First-principles data

* stannite-type AZTS, W replacing Sn (W_{Sn}), 1 in 4: r²SCAN lattice parameter a 5.480 angstrom, c 12.10 angstrom, average distance from the dopant site to its 4 nearest neighbors 2.297 angstrom, change in cell volume per atom -0.977 %
* Ga₃O₂Sc₉ (space group P3̄m1): r²SCAN lattice parameter a 6.159 angstrom, c 7.562 angstrom
* Os₂Sm (space group P6₃/mmc): GGA-PBEsol lattice parameter a 5.294 angstrom, c 8.788 angstrom, mass per unit volume 16.53 g/cm³, mean NN distance 2.777 angstrom, minimum atomic pair distance r_min 2.587 angstrom; vs experimental value: a = 5.336, c = 8.879 Å (C14)
* Ba2Cu6P3 (space group P-62m): r²SCAN lattice parameter a 7.849 angstrom, c 4.125 angstrom, mass per unit volume 5.649 g/cm³, mean NN distance 2.481 angstrom, minimum atomic pair distance r_min 2.268 angstrom
* indium trichloride, Y replacing In (Y_{In}) in a sheet, 1 in 8: r²SCAN lattice parameter a 6.516 angstrom, height difference Δz between the highest and lowest atoms 2.983 angstrom, average distance from the dopant site to its 6 nearest neighbors 2.646 angstrom, ΔA_atom/A_atom 1.532 %
* NbPt₇ (space group C2/m): r²SCAN lattice parameter a 8.901 angstrom, unit cell dimension b 3.916 angstrom, c 7.958 angstrom
* B1 hafnium(IV) carbide, Ir replacing Hf (Ir_{Hf}), 1 in 16: r²SCAN lattice parameter a 4.622 angstrom, average distance from the dopant site to its 6 nearest neighbors 2.315 angstrom, change in cell volume per atom -1.235 %
* beta-silver aluminium oxide, Co replacing Al (Co_{Al}), 1 in 8: HSE lattice parameter a 5.488 angstrom, unit cell dimension b 6.964 angstrom, c 5.431 angstrom, average distance from the dopant site to its 4 nearest neighbors 1.852 angstrom, change in cell volume per atom 0.959 %
* Fe₂Pt₉V (space group P4/mmm): GGA-PBEsol lattice parameter a 3.863 angstrom, c 11.58 angstrom, mass per unit volume 18.43 g/cm³, mean NN distance 2.718 angstrom, average distance d_avg from V to the 12 nearest atoms 2.722 angstrom
* Ca3Pd2Sn3 (space group C2/m): GGA-PBEsol lattice parameter a 16.38 angstrom, unit cell dimension b 4.617 angstrom, c 5.233 angstrom, mass per unit volume 5.902 g/cm³, mean NN distance 2.839 angstrom, conventional-cell β 101.5 °
* As₄Ca₂Ni₃Ti (space group C222), Pb replacing As (Pb_{As}) (site 3 of 3), 1 in 12: GGA-PBEsol lattice parameter a 5.825 angstrom, unit cell dimension b 5.834 angstrom, c 10.08 angstrom, average distance from the dopant site to its 5 nearest neighbors 2.679 angstrom, change in cell volume per atom 2.601 %
* Ag₂SiTe₄Zn (space group I4̄), Sb replacing Si (Sb_{Si}), 20% Sb: r²SCAN lattice parameter a 6.352 angstrom, c 12.09 angstrom, average distance from the dopant site to its 4 nearest neighbors 2.875 angstrom, change in cell volume per atom 1.995 %
* GeSi₂Sn (space group Fmm2): r²SCAN lattice parameter a 4.055 angstrom, unit cell dimension b 9.710 angstrom, c 10.33 angstrom, mass per unit volume 4.041 g/cm³, mean NN distance 2.450 angstrom, shortest distance between non-H atoms 2.391 angstrom
* thallous carbonate (space group C2/m): r²SCAN lattice parameter a 12.55 angstrom, unit cell dimension b 5.407 angstrom, c 7.578 angstrom, mass per unit volume 7.153 g/cm³, mean NN distance 1.744 angstrom, conventional-cell β 122.2 °; vs experimental value: density = 7.11 g/cm³ (monoclinic, 298 K)
* LaYOs4 (space group F-43m), Sr substituting for Y, 1 in 4: r²SCAN lattice parameter a 7.677 angstrom, average distance from the dopant site to its 16 nearest neighbors 3.298 angstrom, change in cell volume per atom 1.336 %
* barium titanium oxide (space group C2/m): r²SCAN lattice parameter a 14.24 angstrom, unit cell dimension b 3.836 angstrom, c 6.576 angstrom
* Cr₂MnO₈ (space group P3̄): r²SCAN+rVV10 lattice parameter a 4.978 angstrom, c 6.589 angstrom, mass per unit volume 3.369 g/cm³, mean NN distance 1.650 angstrom, average interlayer spacing 6.589 angstrom
* Hf₃Mg₅ (space group P4/mmm): r²SCAN lattice parameter a 3.131 angstrom, c 18.06 angstrom, mass per unit volume 6.163 g/cm³, mean NN distance 3.126 angstrom, minimum atomic pair distance r_min 3.117 angstrom
* TaVFe4 (space group F-43m): GGA-PBEsol (remark: doubtful) lattice parameter a 6.576 angstrom
* TiRu2Ni (space group P4/mmm): r²SCAN lattice parameter a 3.782 angstrom, c 3.669 angstrom, mass per unit volume 9.770 g/cm³, mean NN distance 2.634 angstrom, average distance d_avg from Ti to the 12 nearest atoms 2.648 angstrom
* Al2PSb (space group I-42d), Se substituting for Sb, 1 in 10: r²SCAN lattice parameter a 5.803 angstrom, c 11.52 angstrom, average distance from the dopant site to its 4 nearest neighbors 2.594 angstrom, change in cell volume per atom -1.257 %
* CoNb₄Ru₅ (space group C2/m): r²SCAN lattice parameter a 14.23 angstrom, unit cell dimension b 4.207 angstrom, c 5.359 angstrom, mass per unit volume 10.33 g/cm³, mean NN distance 2.604 angstrom, conventional-cell β 110.3 °
* AgCdRbSe₂ (space group I4̄m2): HSE lattice parameter a 6.207 angstrom, unit cell dimension b 6.207 angstrom, c 14.65 angstrom, mass per unit volume 5.456 g/cm³, mean NN distance 2.935 angstrom, average distance d_avg from Cd to the 8 nearest atoms 2.924 angstrom
* MgN₆Ti₅ (space group C2/m), Zr replacing Ti (Zr_{Ti}) (site 3 of 3), 1 in 15: r²SCAN lattice parameter a 5.221 angstrom, unit cell dimension b 9.036 angstrom, c 5.219 angstrom, average distance from the dopant site to its 6 nearest neighbors 2.179 angstrom, change in cell volume per atom 1.839 %
* Ag6Cu (space group I4/mmm): r²SCAN lattice parameter a 2.893 angstrom, c 27.52 angstrom
* As₄Ba₂Cu₃Mg (space group P4̄m2): r²SCAN lattice parameter a 4.474 angstrom, c 10.47 angstrom
* FeMn₃Ni₆Pt₂ (space group Pmm2): GGA-PBEsol lattice parameter a 3.568 angstrom, unit cell dimension b 5.127 angstrom, c 7.755 angstrom
* AgMg₄Pt₂ (space group R3̄m), Cu replacing Ag (Cu_{Ag}), 1 in 4: r²SCAN lattice parameter a 4.495 angstrom, c 21.38 angstrom, average distance from the dopant site to its 14 nearest neighbors 2.905 angstrom, change in cell volume per atom -1.004 %
* K₂LiBO₃ (space group C2), B-site Zn, on 1 of 4 sublattice sites: r²SCAN lattice parameter a 8.716 angstrom, unit cell dimension b 6.259 angstrom, c 7.468 angstrom, average distance from the dopant site to its 3 nearest neighbors 1.807 angstrom, change in cell volume per atom 5.298 %
* Pt₅Ta₄Zn (space group P4/mmm): r²SCAN lattice parameter a 2.821 angstrom, c 19.80 angstrom
* Ga₅RuU (space group P4/mmm), Au replacing Ru (Au_{Ru}), 25% Au: GGA-PBEsol (remark: not the ground state) lattice parameter a 4.290 angstrom, average distance from the dopant site to its 8 nearest neighbors 2.593 angstrom
* TiRu2Pt2Al3 (space group P4mm), Ni substituting for Ru (next to 4 Al, 1 Pt, 5 Ru and 4 Ti), 1 in 8: r²SCAN lattice parameter a 3.098 angstrom, c 11.71 angstrom, average distance from the dopant site to its 14 nearest neighbors 2.801 angstrom, change in cell volume per atom -0.387 %